YMo2W2Cu3O12 (space group C2/m) by DFT-PBEsol (remark: doubtful) -> YW4Cu3O12–YMo4Cu3O12 mixing energy (Im-3 endmembers as reference) -10.42 meV/atom